First-principles data

r2SCAN meta-GGA predicts that Pt3MnY2Si4 [P-4m2] has a lattice constant a of 4.105 Å and a lattice constant c of 9.886 Å.
r2SCAN meta-GGA predicts that Re substituting for V in A15 V3Pd [Pm-3n] (1 in 24) has a lattice constant a of 4.785 Å, a mean distance from the doped site to its 14 nearest neighbours of 2.783 Å and a change in volume per atom of 0.265 %.
r2SCAN meta-GGA predicts that a Cd substitutional on Ru (CdRu) (site 2 of 2) in Ru2Si [Pnma] (1 in every 16 substituted) has a lattice constant a of 5.339 Å, a lattice constant b of 3.988 Å, a lattice constant c of 7.469 Å, a mean distance from the doped site to its 13 nearest neighbours of 2.777 Å and a change in volume per atom of 2.042 %.
r2SCAN meta-GGA predicts that Si substituting for As (next to 4 In) in In3AlP2As2 [P3m1] (1 in 8) has a lattice constant a of 4.138 Å, a lattice constant c of 13.78 Å, a mean distance from the doped site to its 4 nearest neighbours of 2.547 Å and a change in volume per atom of -0.408 %.
r2SCAN meta-GGA predicts that MoV2Ti [F-43m] has a lattice constant a of 6.153 Å.
r2SCAN meta-GGA predicts that La4CaTe5 [I4/mmm] has a lattice constant a of 4.572 Å, a lattice constant c of 32.44 Å, a density of 6.041 g/cm³, a mean distance to the nearest neighbour of 3.206 Å and a shortest distance between two atoms of 3.157 Å.
r2SCAN meta-GGA predicts that a Mg substitutional on Ti (MgTi) (next to 4 Co, 1 Ir and 9 Ti) in CoIrTi4 [P4/mmm] (1 in every 16 substituted) has a lattice constant a of 3.036 Å, a lattice constant c of 9.752 Å, a mean distance from the doped site to its 14 nearest neighbours of 2.898 Å and a change in volume per atom of 0.893 %.
r2SCAN+rVV10 gives I substituting for Se (site 3 of 3) in Mo4Se3Te5 [Pm] (1 in 6) a lattice constant a of 6.015 Å, a lattice constant b of 3.472 Å, a lattice constant c of 13.97 Å, a mean distance from the doped site to its 3 nearest neighbours of 2.767 Å and a change in volume per atom of 1.112 %.
r2SCAN meta-GGA gives Zr4N3 [P-1] a lattice constant a of 3.262 Å, a lattice constant b of 5.613 Å and a lattice constant c of 5.635 Å.
r2SCAN meta-GGA predicts that an In substitutional on Pd (InPd) in SnPdF6 [P-31c] (1 in every 6 substituted) has a lattice constant a of 5.137 Å, a lattice constant c of 9.924 Å, a mean distance from the doped site to its 6 nearest neighbours of 2.094 Å and a change in volume per atom of 1.950 %.
DFT (PBEsol) predicts that a Cd substitutional on Pt (CdPt) in L10 PtNi (doped with 25% cadmium) has a lattice constant a of 2.714 Å, a lattice constant c of 3.560 Å, a mean distance from the doped site to its 12 nearest neighbours of 2.650 Å and a change in volume per atom of 2.237 %.
When AgF (rock salt (B1), Fm-3m) is measured, the density is 7.076 g/cm³. r2SCAN meta-GGA gives AgF [P63/mmc] a lattice constant a of 3.155 Å, a lattice constant c of 6.576 Å, a density of 7.434 g/cm³, a mean distance to the nearest neighbour of 2.454 Å and a shortest distance between two atoms of 2.454 Å.
r2SCAN meta-GGA predicts that Li2NiCuO4 [P2/m] has a lattice constant a of 4.980 Å, a lattice constant b of 2.761 Å and a lattice constant c of 5.042 Å.
DFT (PBEsol) predicts that a film, in (110) orientation, of MoNb (ca. 9 Å thick) has a lattice constant a of 4.514 Å, a lattice constant b of 6.384 Å, a mean distance to the nearest neighbour of 2.666 Å and a height between the outermost atoms of 6.780 Å.
r2SCAN meta-GGA gives a Sn substitutional on Si (SnSi) in Au2YSi2 [I4/mmm] (1 in every 10 substituted) a lattice constant a of 4.291 Å, a lattice constant c of 10.26 Å, a mean distance from the doped site to its 5 nearest neighbours of 2.719 Å and a change in volume per atom of 2.757 %.
DFT (PBEsol) gives Ni3CoZr2Si4 [P-4m2] a lattice constant a of 3.753 Å and a lattice constant c of 9.436 Å.
r2SCAN meta-GGA predicts that a N substitutional on S (NS) (next to 4 Zn) in ordered Cd0.25Zn0.75S0.75Se0.25 [Amm2] (1 in every 12 substituted) has a lattice constant a of 3.826 Å, a lattice constant b of 7.890 Å, a lattice constant c of 11.12 Å, a mean distance from the doped site to its 4 nearest neighbours of 1.976 Å and a change in volume per atom of -3.408 %.
HSE06 hybrid DFT gives a P substitutional on O (PO) (site 3 of 5) in MgCrO4 (magnesium chromate) [C2/m] (1 in every 32 substituted) a lattice constant a of 10.09 Å, a lattice constant b of 8.927 Å, a lattice constant c of 7.106 Å, a mean distance from the doped site to its nearest neighbour of 1.602 Å and a change in volume per atom of 4.732 %.
DFT (PBEsol) predicts that a Ti substitutional on vanadium (Ti_{V}) in CoVAs [Pnma] (1 in every 8 substituted) has a lattice constant a of 5.945 Å, a lattice constant b of 3.660 Å, a lattice constant c of 6.856 Å, a mean distance from the doped site to its 15 nearest neighbours of 2.799 Å and a change in volume per atom of 0.708 %.
r2SCAN meta-GGA predicts that a S substitutional on P (SP) (site 6 of 6) in ordered In0.25Ga0.5Al0.25P [Amm2] (1 in every 16 substituted) has a lattice constant a of 3.928 Å, a lattice constant b of 7.974 Å, a lattice constant c of 22.16 Å, a mean distance from the doped site to its 4 nearest neighbours of 2.476 Å and a change in volume per atom of 0.626 %.
r2SCAN meta-GGA predicts that a Cl substitutional on Br (ClBr) in AgLuFr2Br6 [I4/mmm] (1 in every 18 substituted) has a lattice constant a of 7.931 Å, a lattice constant c of 11.15 Å, a mean distance from the doped site to its 2 nearest neighbours of 2.692 Å and a change in volume per atom of -0.668 %.
r2SCAN meta-GGA predicts that Zn2Cd3BeTe6 [P1] has a lattice constant a of 4.382 Å, a lattice constant b of 7.271 Å and a lattice constant c of 11.74 Å.
r2SCAN+D3(BJ) predicts that Te substituting for S in 2H-SnS2 [P-3m1] (1 in 18) has a lattice constant a of 3.683 Å, a lattice constant c of 6.044 Å, a mean distance from the doped site to its 3 nearest neighbours of 2.849 Å and a change in volume per atom of 3.168 %.
r2SCAN meta-GGA gives a Hf substitutional on Pb (HfPb) in rock-salt lead telluride [Fm-3m] (1 in every 16 substituted) a lattice constant a of 6.516 Å, a mean distance from the doped site to its 6 nearest neighbours of 2.955 Å and a change in volume per atom of -0.990 %.